Relaxed structures from a DFT study of a neutral O atom on As's site in clean InAs(110)

They can include metastable forms and reference structures, such as a clean host or a free molecule. Learned potentials proposed many of the starting structures, and made any amorphous part.

A slab (As53H12In54O, net moment 1 μB), relaxed in r2SCAN+rVV10 with the first 24 atoms held:
120
Lattice="12.9031 0 0 0 12.1652 0 0 0 32.5" pbc="T T F"
H 0 1.01 6
H 4.301 1.01 6
H 8.602 1.01 6
H 0 7.093 6
H 4.301 7.093 6
H 8.602 7.093 6
H 2.151 3.679 6.18
H 6.452 3.679 6.18
H 10.753 3.679 6.18
H 2.151 9.761 6.18
H 6.452 9.761 6.18
H 10.753 9.761 6.18
In 0 0 7.429
In 4.301 0 7.429
In 8.602 0 7.429
As 2.151 4.562 7.429
As 6.452 4.562 7.429
As 10.753 4.562 7.429
In 0 6.083 7.429
In 4.301 6.083 7.429
In 8.602 6.083 7.429
As 2.151 10.645 7.429
As 6.452 10.645 7.429
As 10.753 10.645 7.429
In 2.15 2.935 9.516
In 6.452 2.937 9.52
In 10.753 2.937 9.52
In 2.15 9.021 9.52
In 6.453 9.02 9.52
In 10.752 9.021 9.521
As -0.001 1.415 9.618
As 4.302 1.416 9.617
As 8.602 1.416 9.617
As -0.001 7.5 9.616
As 4.301 7.501 9.614
As 8.602 7.498 9.618
As 2.15 4.448 11.683
As 6.452 4.446 11.693
As 10.753 4.446 11.693
In -0.001 5.966 11.746
In 4.302 5.965 11.742
In 8.602 5.965 11.75
As 2.15 10.529 11.693
As 6.453 10.527 11.695
As 10.751 10.526 11.697
In 4.303 12.046 11.747
In 8.602 12.048 11.747
In 12.901 12.047 11.749
In 2.15 2.93 13.837
As 4.303 1.414 13.88
As 8.603 1.416 13.88
As 12.901 1.413 13.883
In 6.453 2.936 13.857
In 10.752 2.937 13.858
As 4.302 7.495 13.875
As 8.603 7.492 13.887
As 12.902 7.493 13.882
In 2.149 9.013 13.853
In 6.454 9.013 13.857
In 10.752 9.014 13.861
As 2.149 4.447 15.992
As 6.457 4.445 16.025
As 10.749 4.444 16.025
In 4.303 5.963 16.01
In 8.604 5.975 16.037
In 12.899 5.967 16.025
As 2.15 10.532 16.011
As 6.457 10.528 16.018
As 10.748 10.526 16.025
In 4.305 12.045 16.016
In 12.897 12.045 16.022
In 8.603 12.053 16.018
In 2.15 2.919 18.137
As 4.302 7.519 18.132
As 4.307 1.407 18.158
As 8.603 1.397 18.171
As 12.895 1.409 18.164
In 6.457 2.93 18.189
In 10.746 2.933 18.193
As 8.607 7.508 18.179
As 12.899 7.501 18.161
In 2.138 9.027 18.178
In 6.458 9.031 18.193
In 10.761 9.035 18.208
In 4.307 5.986 20.249
As 2.147 4.469 20.256
In 8.603 5.969 20.309
In 12.891 5.997 20.315
As 2.143 10.528 20.345
In 4.301 12.044 20.294
In 8.608 12.018 20.3
In 12.9 12.07 20.317
As 6.448 4.434 20.354
As 10.755 4.439 20.351
As 6.444 10.492 20.388
As 10.77 10.492 20.409
As 8.635 1.424 22.436
In 2.164 2.973 22.42
As 4.247 7.508 22.424
As 4.294 1.424 22.466
As 0.008 1.468 22.492
In 6.469 2.911 22.545
As 0.023 7.402 22.534
As 8.604 7.46 22.501
In 2.077 9.029 22.541
In 10.762 3.009 22.593
In 6.448 8.984 22.609
In 10.794 8.96 22.627
O 2.288 4.536 23.859
In 4.207 5.402 23.956
In 4.291 11.588 24.145
In 8.606 11.614 24.134
In 8.608 5.459 24.206
In 0.001 11.618 24.159
In 0.356 5.516 24.473
As 6.345 4.19 24.872
As 10.814 4.211 24.919
As 2.141 10.313 24.872
As 6.454 10.337 24.89
As 10.754 10.343 24.896

A slab (As53H12In54O, net moment 1 μB), relaxed in r2SCAN+rVV10 with the first 24 atoms held:
120
Lattice="12.9031 0 0 0 12.1652 0 0 0 32.5" pbc="T T F"
H 0 1.01 6
H 4.301 1.01 6
H 8.602 1.01 6
H 0 7.093 6
H 4.301 7.093 6
H 8.602 7.093 6
H 2.151 3.679 6.18
H 6.452 3.679 6.18
H 10.753 3.679 6.18
H 2.151 9.761 6.18
H 6.452 9.761 6.18
H 10.753 9.761 6.18
In 0 0 7.429
In 4.301 0 7.429
In 8.602 0 7.429
As 2.151 4.562 7.429
As 6.452 4.562 7.429
As 10.753 4.562 7.429
In 0 6.083 7.429
In 4.301 6.083 7.429
In 8.602 6.083 7.429
As 2.151 10.645 7.429
As 6.452 10.645 7.429
As 10.753 10.645 7.429
In 2.151 2.939 9.521
In 6.451 2.939 9.521
In 10.753 2.936 9.519
In 2.152 9.018 9.517
In 6.45 9.018 9.517
In 10.753 9.021 9.52
As 0.001 1.416 9.618
As 4.301 1.417 9.616
As 8.601 1.416 9.618
As 0 7.5 9.615
As 4.301 7.496 9.621
As 8.602 7.5 9.615
As 2.15 4.448 11.694
As 6.452 4.448 11.694
As 10.753 4.443 11.692
In 8.605 5.965 11.743
In 12.901 5.965 11.743
As 2.15 10.526 11.688
As 6.452 10.526 11.688
As 10.753 10.532 11.691
In 4.301 12.045 11.744
In 4.301 5.966 11.758
In 0.002 12.048 11.75
In 8.601 12.048 11.75
In 2.149 9.008 13.845
In 6.453 9.008 13.845
As 0.001 1.413 13.886
As 4.301 1.413 13.875
As 8.601 1.413 13.886
In 2.151 2.933 13.855
In 6.451 2.933 13.855
In 10.753 2.932 13.856
As 4.301 7.491 13.901
As 8.609 7.495 13.875
As 12.896 7.495 13.875
In 10.753 9.027 13.857
As 2.147 4.448 16.017
As 6.455 4.448 16.017
As 10.753 4.421 16.033
In 4.301 5.958 16.047
In 8.613 5.96 16.009
In 12.892 5.96 16.009
As 2.148 10.532 15.997
As 6.454 10.532 15.997
As 10.753 10.543 16.021
In 4.301 12.05 16.014
In 0.006 12.063 16.036
In 8.597 12.063 16.036
As 4.301 1.425 18.147
As 8.607 7.487 18.144
As 12.898 7.487 18.144
As 0.034 1.411 18.193
As 8.568 1.411 18.193
In 10.753 2.893 18.199
In 2.172 2.971 18.202
In 6.431 2.971 18.202
As 4.301 7.518 18.181
In 2.14 9.025 18.154
In 6.462 9.025 18.154
In 10.753 9.019 18.176
In 8.617 5.931 20.261
In 12.888 5.93 20.261
As 2.191 10.466 20.349
As 6.411 10.466 20.349
As 10.753 10.536 20.332
In 0.035 12.03 20.328
In 8.567 12.03 20.328
In 4.301 12.051 20.265
As 10.753 4.374 20.373
As 2.19 4.475 20.378
As 6.412 4.475 20.378
In 4.301 6.118 20.395
O 4.301 7.468 22.233
As 4.301 1.415 22.449
As 0.063 7.532 22.355
As 8.539 7.532 22.355
As 0.037 1.385 22.511
As 8.565 1.385 22.511
In 2.425 8.815 22.454
In 6.177 8.815 22.454
In 10.753 9.01 22.504
In 10.753 2.883 22.609
In 2.166 2.974 22.591
In 6.436 2.974 22.592
In 4.301 5.857 23.769
In 8.627 5.577 24.058
In 12.878 5.577 24.058
In 0.048 11.458 24.098
In 4.301 11.545 24.077
In 8.554 11.458 24.099
As 2.252 4.512 24.752
As 6.351 4.512 24.753
As 2.226 10.141 24.767
As 6.376 10.141 24.767
As 10.753 10.246 24.842
As 10.753 4.295 24.861

A slab (As53H12In54O, net moment 1 μB), relaxed in r2SCAN+rVV10 with the first 24 atoms held:
120
Lattice="12.9031 0 0 0 12.1652 0 0 0 32.5" pbc="T T F"
H 0 1.01 6
H 4.301 1.01 6
H 8.602 1.01 6
H 0 7.093 6
H 4.301 7.093 6
H 8.602 7.093 6
H 2.151 3.679 6.18
H 6.452 3.679 6.18
H 10.753 3.679 6.18
H 2.151 9.761 6.18
H 6.452 9.761 6.18
H 10.753 9.761 6.18
In 0 0 7.429
In 4.301 0 7.429
In 8.602 0 7.429
As 2.151 4.562 7.429
As 6.452 4.562 7.429
As 10.753 4.562 7.429
In 0 6.083 7.429
In 4.301 6.083 7.429
In 8.602 6.083 7.429
As 2.151 10.645 7.429
As 6.452 10.645 7.429
As 10.753 10.645 7.429
In 2.151 2.944 9.533
In 6.453 2.939 9.52
In 10.751 2.939 9.52
In 2.151 9.016 9.517
In 6.45 9.019 9.52
In 10.755 9.019 9.52
As 0 1.421 9.614
As 4.301 1.421 9.614
As 8.602 1.417 9.615
As 0.001 7.495 9.617
As 4.301 7.495 9.617
As 8.602 7.501 9.614
As 2.151 4.437 11.725
As 6.458 4.445 11.694
As 10.746 4.445 11.694
In 0 5.957 11.744
In 4.301 5.957 11.744
In 8.602 5.976 11.749
As 2.151 10.529 11.685
As 6.449 10.529 11.691
As 10.755 10.529 11.691
In 0.002 12.048 11.74
In 4.299 12.048 11.74
In 8.602 12.044 11.74
In 2.151 9.021 13.848
As 4.302 1.413 13.874
As 8.602 1.387 13.887
As 12.902 1.413 13.874
In 2.151 2.927 13.905
In 6.46 2.922 13.851
In 10.744 2.922 13.851
As 0.001 7.499 13.868
As 4.3 7.499 13.868
As 8.602 7.515 13.88
In 6.442 9.03 13.862
In 10.762 9.03 13.862
As 6.447 4.439 16.004
As 10.757 4.439 16.004
In 8.602 5.948 15.991
In 0.005 5.964 15.994
In 4.296 5.964 15.995
As 2.15 10.531 16.014
As 6.415 10.522 16.043
As 10.789 10.523 16.043
In 8.602 12.003 16.022
In 0.026 12.085 16.031
In 4.275 12.085 16.031
As 2.15 4.444 16.085
As 8.602 1.408 18.13
As 8.602 7.478 18.126
As 0.047 1.485 18.166
As 4.254 1.485 18.166
In 6.454 2.93 18.175
In 10.75 2.93 18.175
As 0.044 7.42 18.175
As 4.257 7.42 18.175
In 2.15 8.998 18.161
In 6.422 8.955 18.181
In 10.782 8.955 18.181
In 2.15 3.109 18.395
O 2.149 4.435 20.236
In 0.247 5.76 20.238
In 4.054 5.76 20.238
In 4.309 12.033 20.224
In 8.602 12.035 20.248
In 12.895 12.033 20.224
As 6.396 4.444 20.323
As 10.808 4.443 20.323
In 8.602 5.962 20.261
As 2.15 10.506 20.32
As 6.452 10.498 20.305
As 10.753 10.497 20.305
In 2.151 3.146 22.154
As 0.045 1.503 22.3
As 4.256 1.503 22.299
As 0.046 7.448 22.327
As 4.255 7.448 22.327
As 8.602 1.411 22.403
As 8.602 7.501 22.419
In 6.454 2.942 22.518
In 10.75 2.942 22.518
In 2.15 9.026 22.547
In 6.413 8.992 22.497
In 10.79 8.992 22.497
In 0.046 11.701 24.022
In 4.255 11.701 24.022
In 4.322 5.525 24.07
In 8.602 5.514 24.109
In 12.882 5.526 24.071
In 8.602 11.572 24.071
As 2.15 4.186 24.601
As 6.449 4.234 24.843
As 10.755 4.234 24.844
As 2.15 10.387 24.821
As 6.387 10.369 24.771
As 10.816 10.369 24.771

A slab (As53H12In54O, net moment 1 μB), relaxed in r2SCAN+rVV10 with the first 24 atoms held:
120
Lattice="12.9031 0 0 0 12.1652 0 0 0 32.5" pbc="T T F"
H 0 1.01 6
H 4.301 1.01 6
H 8.602 1.01 6
H 0 7.093 6
H 4.301 7.093 6
H 8.602 7.093 6
H 2.151 3.679 6.18
H 6.452 3.679 6.18
H 10.753 3.679 6.18
H 2.151 9.761 6.18
H 6.452 9.761 6.18
H 10.753 9.761 6.18
In 0 0 7.429
In 4.301 0 7.429
In 8.602 0 7.429
As 2.151 4.562 7.429
As 6.452 4.562 7.429
As 10.753 4.562 7.429
In 0 6.083 7.429
In 4.301 6.083 7.429
In 8.602 6.083 7.429
As 2.151 10.645 7.429
As 6.452 10.645 7.429
As 10.753 10.645 7.429
In 2.153 2.939 9.52
In 6.449 2.939 9.52
In 10.753 2.935 9.516
In 2.154 9.012 9.515
In 6.448 9.012 9.515
In 10.753 9.027 9.523
As 0.002 1.419 9.614
As 4.301 1.419 9.611
As 8.6 1.419 9.614
As 4.301 7.486 9.638
As 8.606 7.498 9.616
As 12.899 7.498 9.616
As 2.15 4.448 11.692
As 6.452 4.448 11.692
As 10.753 4.42 11.7
In 8.61 5.954 11.739
In 12.895 5.954 11.739
As 2.152 10.53 11.679
As 6.45 10.53 11.679
As 10.753 10.549 11.689
In 4.301 12.05 11.737
In 4.301 5.961 11.793
In 0.011 12.061 11.75
In 8.591 12.061 11.75
In 2.156 9.011 13.829
In 6.446 9.011 13.829
In 10.753 9.001 13.824
As 0.039 1.407 13.902
As 4.301 1.417 13.869
As 8.563 1.406 13.902
In 10.753 2.884 13.856
In 2.177 2.972 13.875
In 6.425 2.972 13.875
As 0.003 7.49 13.862
As 4.301 7.494 13.948
As 8.599 7.49 13.862
As 10.753 4.43 15.989
As 2.2 4.518 16.036
As 6.402 4.518 16.036
In 8.607 5.954 15.998
In 12.898 5.954 15.998
As 2.198 10.45 16.033
As 6.404 10.45 16.033
As 10.753 10.51 15.986
In 0.032 11.985 16.012
In 4.301 12.03 15.985
In 8.57 11.985 16.012
In 4.301 6.151 16.238
As 0.011 1.4 18.105
As 4.301 1.411 18.108
As 8.591 1.4 18.105
In 2.15 2.934 18.141
In 6.452 2.934 18.141
In 10.753 2.908 18.142
As 0.062 7.506 18.11
O 4.301 7.498 18.081
As 8.54 7.506 18.11
In 2.401 8.814 18.132
In 6.201 8.814 18.132
In 10.753 9 18.145
In 4.301 6.149 19.928
As 2.203 4.509 20.241
As 6.399 4.509 20.241
In 8.606 5.958 20.218
In 12.9 5.958 20.218
As 2.197 10.431 20.244
As 6.405 10.431 20.245
In 0.034 11.98 20.187
In 4.301 12.026 20.221
In 8.569 11.98 20.187
As 10.753 4.421 20.293
As 10.753 10.494 20.306
As 4.301 7.515 22.222
As 0.041 1.421 22.314
As 8.561 1.421 22.314
As 4.301 1.425 22.355
As -0.001 7.499 22.381
As 8.603 7.499 22.381
In 10.753 2.901 22.482
In 2.178 2.992 22.461
In 6.424 2.992 22.461
In 2.157 9.026 22.507
In 6.445 9.026 22.507
In 10.753 9.023 22.535
In 4.301 5.562 23.962
In 0.017 11.638 24.048
In 8.585 11.638 24.048
In 8.609 5.508 24.06
In 12.896 5.508 24.06
In 4.301 11.624 24.067
As 10.753 4.207 24.796
As 2.178 4.274 24.778
As 6.424 4.274 24.779
As 2.153 10.34 24.808
As 6.449 10.34 24.808
As 10.753 10.388 24.808

A slab (As53H12In54O, net moment 1 μB), relaxed in r2SCAN+rVV10 with the first 24 atoms held:
120
Lattice="12.9031 0 0 0 12.1652 0 0 0 32.5" pbc="T T F"
H 0 1.01 6
H 4.301 1.01 6
H 8.602 1.01 6
H 0 7.093 6
H 4.301 7.093 6
H 8.602 7.093 6
H 2.151 3.679 6.18
H 6.452 3.679 6.18
H 10.753 3.679 6.18
H 2.151 9.761 6.18
H 6.452 9.761 6.18
H 10.753 9.761 6.18
In 0 0 7.429
In 4.301 0 7.429
In 8.602 0 7.429
As 2.151 4.562 7.429
As 6.452 4.562 7.429
As 10.753 4.562 7.429
In 0 6.083 7.429
In 4.301 6.083 7.429
In 8.602 6.083 7.429
As 2.151 10.645 7.429
As 6.452 10.645 7.429
As 10.753 10.645 7.429
In 10.753 2.902 9.507
In 2.175 2.967 9.539
In 6.427 2.967 9.539
In 2.161 9.013 9.505
In 6.441 9.013 9.505
In 10.753 9.001 9.5
As 0.032 1.409 9.629
As 4.301 1.416 9.614
As 8.57 1.409 9.629
As 0.005 7.496 9.609
As 8.597 7.496 9.609
As 4.301 7.488 9.654
As 10.753 4.428 11.663
As 2.199 4.513 11.707
As 6.403 4.513 11.707
In 8.607 5.948 11.729
In 12.898 5.948 11.729
As 2.197 10.448 11.714
As 6.405 10.448 11.714
As 10.753 10.517 11.66
In 0.034 11.987 11.736
In 4.301 12.026 11.721
In 8.568 11.987 11.736
In 4.301 6.139 11.942
As 0.013 1.397 13.829
As 4.301 1.408 13.837
As 8.589 1.397 13.829
In 2.151 2.93 13.811
In 6.451 2.93 13.811
In 10.753 2.9 13.81
As 0.061 7.503 13.833
O 4.301 7.475 13.792
As 8.542 7.503 13.833
In 2.402 8.8 13.805
In 6.2 8.8 13.805
In 10.753 8.996 13.809
In 4.301 6.153 15.664
As 2.202 4.52 15.905
As 6.4 4.52 15.905
In 8.606 5.953 15.945
In 12.899 5.953 15.945
As 2.199 10.443 15.903
As 6.403 10.443 15.903
In 0.035 11.981 15.922
In 8.567 11.981 15.922
As 10.753 4.431 15.954
As 10.753 10.51 15.961
In 4.301 12.024 15.957
As 0.038 1.409 18.031
As 8.564 1.409 18.031
As 4.301 7.494 17.963
As 4.301 1.418 18.069
In 10.753 2.888 18.093
In 2.177 2.973 18.069
In 6.426 2.973 18.069
As 0.003 7.493 18.08
As 8.599 7.493 18.079
In 2.158 9.014 18.115
In 6.444 9.014 18.115
In 10.753 9.006 18.128
In 4.301 5.953 20.104
In 8.611 5.953 20.196
In 12.894 5.953 20.196
In 0.011 12.069 20.182
In 4.301 12.057 20.202
In 8.591 12.069 20.182
As 2.15 4.429 20.26
As 6.452 4.429 20.26
As 10.753 4.401 20.261
As 2.151 10.522 20.27
As 6.451 10.521 20.27
As 10.753 10.542 20.266
As 4.301 7.508 22.267
As 8.61 7.51 22.343
As 12.896 7.51 22.343
As 0.005 1.428 22.352
As 4.301 1.423 22.364
As 8.597 1.428 22.352
In 10.753 2.949 22.499
In 2.155 2.957 22.491
In 6.447 2.957 22.491
In 2.151 9.028 22.479
In 6.451 9.028 22.479
In 10.753 9.05 22.482
In 4.301 5.562 24.006
In 8.605 5.545 24.053
In 12.9 5.545 24.053
In 0.005 11.615 24.051
In 4.301 11.607 24.057
In 8.598 11.615 24.051
As 2.161 4.283 24.787
As 6.441 4.283 24.787
As 10.753 4.263 24.803
As 2.151 10.324 24.794
As 6.451 10.324 24.794
As 10.753 10.342 24.798
